## alpha-Al2O3 [R-3c], interstitial Co, charge +1, spin 1, about S6 symmetry, nucleus: O with 4 Al at 1.85 to 1.98 Å, 4.64 Å from the atom with the most spin, mean of 6 alike
r2SCAN on HSE06 geometries results
remark: in a test radical the isotropic part was over 25% off the all-electron value
isotropic ¹⁷O hyperfine coupling a: -0.84 MHz
axial ¹⁷O hyperfine coupling b (A∥ = a + 2b): -0.19 MHz

## interstitial O in amorphous InGaZnO4, charge -2, as an oxide ion, with O bonded to Zn at 1.90 Å, Ga at 1.91 Å, Ga at 1.97 Å
r2SCAN meta-GGA results
remark: a learned potential made the glass
highest harmonic wavenumber of the defect's atoms, with the host held: 600 cm-1

## *HCOOH → *CHOH + *O on Mo(110) predosed with iodine to 5.3 atoms nm⁻², simulation cell of 1.12 nm² in the surface plane
r2SCAN+rVV10//rev-vdW-DF2 results
remark: not checked against measurements
reaction energy (each species adsorbed separately): -1.07 eV

## low quartz (silicon dioxide), Sn-Na pair (Sn_Si–Na_i), most favourable atomic arrangement for each defect charge
DD-r2SCAN results
remark: the supercell may bias an open shell's anisotropy; depends on the cell's size; not checked against measurements
slope of the formation energy with tensile biaxial strain in the (001) plane (charge 0): -154 meV/%
slope of the formation energy with tensile strain under uniaxial stress along [100] (charge 0, minimum over orientations): -113 meV/%
slope of the formation energy with tensile strain under uniaxial stress along [100] (charge 0, maximum over orientations): -31 meV/%

## 4H-carborundum [P63mc, no. 186], As at the Si position adjacent to vanadium at the Si position, Si(h) and Si(k) sites, total magnetization 0 μ_B (q = +2) and 1 μ_B (q = +1)
HISS results
remark: the pair isn't bound at some charges; such values missed their lab check
emission width at 0 K (electron capture at charge +2): 0.43 eV

## reaction Ru(dmbd)(CO)3* → Ru(CH3C(CH2)C(CH2)CH2)(CO)3* + H* on Al-terminated RuAl(100) precovered with 16.1 H per nm², 1.61 nm² cell, dmbd: 2,3-dimethylbutadiene
rev-vdW-DF2 results
C-H distance in the transition state (breaking bond): 1.52 Å
magnitude of the transition state's imaginary frequency (rigid slab): 1270 cm-1
net Bader charge on the adsorbate in the transition state: -2.09 e
zero-point correction to the forward barrier: -0.14 eV

## elemental silicon, As-Zn pair (As_Si–Zn_Si), μ_tot(q = 0) = 1 μB, μ_tot(q = -1) = 0 μB
HSE06 + one-dimensional multiphonon theory results
remark: the carrier changes its orbital on the way; from an extrapolated curve; other routes probably dominate; such values missed their lab check badly, and real capture can be far faster
direct multiphonon capture cross-section at 300 K (electron capture at charge 0): 4.1e-23 cm²
direct multiphonon capture cross-section at 450 K (electron capture at charge 0): 2.1e-21 cm²
direct multiphonon capture coefficient at 300 K (electron capture at charge 0): 8.5e-16 cm³/s
activation energy of the capture cross-section near 300 K (electron capture at charge 0): 0.25 eV

## zinc telluride, Br at the Te position
r2SCAN+rVV10 with HSE06 band edges results
remark: such peaks were too low in GaN; this method missed its lab check on levels
emission peak if radiative (hole capture at charge -1): 0.90 eV

## m-zirconium oxide, Nb-O pair (Nb_Zr–O_i), charge 0, spin 1/2, about C1 symmetry, nucleus: O with 3 Zr at 2.06 to 2.12 Å, 4.41 Å from the atom with the most spin
PBEsol on HSE06 geometries results
remark: this charge is never the stable one
isotropic ¹⁷O hyperfine coupling a: -5.30 MHz
axial ¹⁷O hyperfine coupling b (A∥ = a + 2b): -4.37 MHz
quadrupole coupling eQVzz/h of ¹⁷O: -0.61 MHz
net spin on the atom (in its Voronoi cell): 0.027 electrons

## ZrC [Fm-3m], Zn migration by the vacancy mechanism, on Zr's site, paired with a vacancy of Zr, rich limits set by the pure elements or spontaneous vacancies, ignoring other compounds
optB86b-vdW on r2SCAN geometries results
remark: the same calculation in r2SCAN missed its lab check; a lower path may be missing; diffusion in real samples may be far faster
activation energy of diffusion with equilibrium vacancies (Zr-rich): 9.08 eV
activation energy of diffusion with equilibrium vacancies (C-rich): 7.89 eV

## beta-Si3N4 [P63/m], Mg on Si's site next to Si on N's site, charge +3, on the N site with 3 Si at 1.73 to 1.74 Å
r2SCAN meta-GGA results
remark: such values missed their lab check
initial-state N 1s binding-energy shift from the perfect crystal (one atom 2.4 Å from the defect's centre, the lower in value of 2 sorts there): 2.25 eV
initial-state N 1s binding-energy shift from the perfect crystal (one atom 2.4 Å from the defect's centre, the higher in value of 2 sorts there): 2.31 eV
initial-state N 1s binding-energy shift from the perfect crystal (one atom 2.5 Å from the defect's centre): 1.80 eV
initial-state N 1s binding-energy shift from the perfect crystal (one atom 2.6 Å from the defect's centre): 1.75 eV
initial-state N 1s binding-energy shift from the perfect crystal (one atom 3.0 Å from the defect's centre): 1.40 eV
initial-state N 1s binding-energy shift from the perfect crystal (one atom 3.1 Å from the defect's centre, the lower in value of 2 sorts there): 1.38 eV

## gaseous W(CO)5(PH3), name: pentacarbonyl(phosphine)tungsten
ωB97M-V//ωB97X-D3(BJ) results
change in the anion's energy on relaxing from the neutral's geometry (the anion is in loosely held pieces): -0.30 eV

## diamond (carbon), Fe substitutional, charge -1, spin 1/2, about C3v symmetry, nucleus: Fe with 4 C at 1.75 Å, part of the defect and with the most spin
DD-PBE0 on HSE06 geometries results
net spin on the atom (in its Voronoi cell): 0.645 electrons

## otherwise clean InP(111)A-2×2, reaction AsH2C(CH3)3(g) + CH3* → AsHC(CH3)3* + CH4(g) (exchange with a surface group; the molecule's H atom bonds to the surface group's C atom, and the rest of the molecule stays on the surface) at a surface In atom, with an H-terminated P neighbour, 1.80 nm² supercell
r2SCAN+rVV10 results
remark: not checked against measurements
adsorption energy before reaction (negative if bound): -0.84 eV
reaction energy (from the separated reactants to the separated products): -1.24 eV
reaction energy (from the separated reactants to the adsorbed products, before desorption): -1.45 eV
desorption energy of the gaseous product: 0.20 eV

## monoclinic gallia, Mg-Ga pair (Mg_Ga–Ga_i), charge state 0, at the Ga site coordinated by 6 O at 1.94–2.08 Å
r2SCAN meta-GGA results
remark: such values missed their lab check
initial-state O 1s binding-energy shift from the perfect crystal (one atom 1.6 Å from the defect's centre): 0.57 eV
initial-state O 1s binding-energy shift from the perfect crystal (one atom 1.7 Å from the defect's centre): 0.57 eV
initial-state O 1s binding-energy shift from the perfect crystal (one atom 2.0 Å from the defect's centre): -0.73 eV
initial-state O 1s binding-energy shift from the perfect crystal (one atom 2.7 Å from the defect's centre, the lower in value of 2 sorts there): -0.67 eV
initial-state O 1s binding-energy shift from the perfect crystal (mean over 2 atoms 2.7 Å from the defect's centre, the higher in value of 2 sorts there): -0.29 eV
initial-state O 1s binding-energy shift from the perfect crystal (one atom 3.0 Å from the defect's centre): -0.44 eV

## dissociation of adsorbed cyclo[C(CH3)(SiI3)CHCHCHCH] into adsorbed MeCp and adsorbed SiI3 on Si-terminated HfSi(210), with axes b < c < a
rev-vdW-DF2 results
remark: not checked against measurements; an adsorbate has partly split
reaction energy (each species adsorbed separately): -1.75 eV

## LiF (100), ligand transfer F* + GaCl3 → Cl* + GaFCl2, which hands Cl to a top Li atom (originally bonded to 5 F), lateral cell area of 1.18 nm²
HSE06-D3(BJ)//r2SCAN+rVV10 results
remark: not checked against measurements; the product has a lower form
reaction energy (from the separated reactants to the separated products): 2.21 eV

## aqueous cleavage of the Si-C bond of SiF3-CH2SiH3 (a cluster model of SiC or SiCO) by HF with H3O⁺, 3 additional explicit water molecules, 1 M preassociated etchant, associative pathway
PBE0-D3(BJ)/SMD//B3LYP-D4 results
remark: this method missed its lab check
Gibbs energy of the reactant complex relative to the separated reactants (25 °C): 30.9 kJ/mol
Gibbs energy of the first transition state relative to the separated reactants (Si-F forms and H transfer, 25 °C): 53.5 kJ/mol
Gibbs energy of the intermediate relative to the separated reactants (adduct, 25 °C): 45.1 kJ/mol
Gibbs energy of the second transition state relative to the separated reactants (Si-C breaks and H transfer, 25 °C): 152.4 kJ/mol
Gibbs energy of the product complex relative to the separated reactants (25 °C): -26.7 kJ/mol

## amorphous In-Zn oxide (In:Zn = 1:3), In atom (bonded to 5 O; 3.89 Å from the defect) at an O vacancy (charge 0; the missing O was bonded to 4 Zn; nearest metals Zn at 1.2 Å, Zn at 1.5 Å, Zn at 2.6 Å, Zn at 3.0 Å and Zn at 3.0 Å)
LAK on r2SCAN geometries results
remark: such values missed their lab check, which had only other elements; a learned potential made the glass; it may ionize in a larger cell; includes a lasting rearrangement of the glass
quadrupole coupling C_Q of ¹¹⁵In: 143 MHz

## a-SiOCN containing 11 at.% H (Si40O40N18C10H14 cell), reaction Si-C + CH3OH → Si-OCH3 + H-C of one molecule with one Si-C bond, 1.98 Å bond (chosen for low TS and low product), Si attacked with 2 O, 1 N and 1 C neighbours, leaving C with 2 H and 2 Si neighbours at 97°, 109° and 140° to the bond
PBE0-D3(BJ) on r2SCAN+rVV10 geometries results
remark: barely checked against measurements; the glass is a bond-switching model; probably about 0.2 eV too low, to judge by coupled cluster on molecules
transition-state energy (relative to the free gas and the empty glass): 0.40 eV
activation barrier (from the molecule's lowest state beside the bond): 0.12 eV

## slab model of the orthorhombic Pca21 HfO2 (111) surface (free-standing, 6 cation layers), polarization along c, 1×2 surface cell, positive and negative polar surfaces bearing 2 OH⁻ and 2 H⁺ respectively, Y-doped (2 on Hf sites, with 1 O vacancy, per 90 Å² cell), dopants in the surface cation layer on the negative side
r2SCAN+rVV10 results
remark: this method missed its lab check
segregation energy from the film's middle (negative if favorable): -1.342 eV per Y

## O/Si0.5Ge0.5(100)-p(2×2) (buckled dimers) at 1.6 O nm⁻², from the clean surface, lateral cell area of 1.23 nm²
RPBE//r2SCAN+rVV10 results
remark: a rebuilt layer, which a real surface needn't reach; one random arrangement of the alloy; r2SCAN+rVV10 missed its lab check on level shifts
shift of the vacuum level from the unmodified surface (against the potential deep in the slab): 0.16 eV

## gold [Fm-3m, no. 225], Si substitutional
optB86b-vdW on r2SCAN geometries results
remark: not checked against measurements
solution energy (against bulk Si): 0.64 eV

## the gas-phase ligand exchange Ni(tmeda)Cl2 + SiH(CH3)3 → NiH(tmeda)Cl + SiCl(CH3)3, tmeda: tetramethylethylenediamine
ωB97X-D3(BJ) results
Si-Cl distance (new bond in the second product): 2.08 Å
Si-Cl Mayer bond order (new bond in the second product): 1.09
Hirshfeld charge on the Si in the second product: 0.39 e

## Nb4N3 (niobium nitride) [I4/mmm, no. 139], Ge at the Nb position, lowest-energy inequivalent site
r2SCAN meta-GGA results
remark: not checked against measurements
solution energy (against bulk Ge and bulk Nb): 3.02 eV

## aqueous cleavage of the Si-As bond of SiH2(OH)-AsH2 (a cluster model of arsenic-doped silicon) by HF with H3O⁺, 3 additional explicit water molecules, 1 M preassociated etchant, associative pathway
LC-ωPBE-D3(BJ)/SMD//B3LYP-D4 results
remark: this method missed its lab check; the change with temperature is unreliable
log10 of the Eyring rate per bond in s⁻¹ (80 °C, 1 mol/L of preassociated etchant): 3.7

## (110) surface of tungsten, initially bare, with 4.7 hydrogen atoms added per square nanometer, recoil ejection of W from the surface, single MD trajectory, 11.54 eV outward normal recoil of W (10 W-W, 2 W-H surface bonds, depth 1.11 Å below the top atom), cell area 0.85 nm², 0 K
r2SCAN molecular dynamics results
rise of the W (at 161.42 fs): 3.52 Å
rise of the W (at 210.32 fs): 4.01 Å
rise of the W (at 271.33 fs): 4.51 Å

## a single Mn adatom on Ta(110) under 1.5% of biaxial tension
r2SCAN+rVV10 results
remark: not checked against measurements
hopping diffusion barrier in the easiest direction: 0.332 eV

## free-standing HfO2 slab (parent phase: non-polar orthorhombic Pbcn, orientation: (111), cation layers: 5), Miller indices referred to a 4.9 × 5.7 × 5.2 Å cell, clean surface
r2SCAN+rVV10 results
remark: not checked against measurements; it may have no barrier to the lower form; only metastable
surface energy (mean of both faces): 1.7 J/m²
energy relative to the bulk monoclinic (P21/c) phase: 632.9 meV per cation
energy above the lowest structure found for this film: 80 meV per cation
magnitude of the difference between its faces' vacuum levels: 0.00 eV

## H-covered GaN(000-1), reaction CH3(g) + H* → CH4(g) (abstraction by a radical) at a surface N atom, H on three top atoms in four, 1.05 nm² cell
HSE06-D3(BJ)//r2SCAN+rVV10 results
remark: not checked against measurements
adsorption energy before reaction (negative if bound): -0.26 eV
reaction energy (from the separated reactants to the separated products): 0.10 eV
reaction energy (from the separated reactants to the adsorbed products, before desorption): -0.13 eV
desorption energy of the gaseous product: 0.22 eV

## an As vacancy near the interface of Al2O3 on In-terminated InAs(001), 2.0 Å into the InAs from interface 1, the upper cation-terminated (001) face of InAs against Al2O3, at a site bonded to 4 In
HSE06 hybrid DFT results
remark: one site in one model; one charge is only metastable; includes a wider rearrangement of the stack; the defect moves or rebonds away from this site; this method missed its lab check; includes rebonding
vertical level above valence band of InAs (charge -2 to -1): 0.81 eV
relaxation energy after the vertical transition (charge -2 to -1): 1.06 eV
mass-weighted displacement ΔQ between the charge states (-1/-2): 36.4 amu^½ Å

## gas-phase channel e⁻ + WOCl4·C4H8O → WOCl4 + C4H8O•⁺ + 2 e⁻, thf: tetrahydrofuran
PBE0-D3(BJ)//ωB97X-D3(BJ) results
remark: not checked against measurements
thermochemical threshold energy at 0 K: 9.88 eV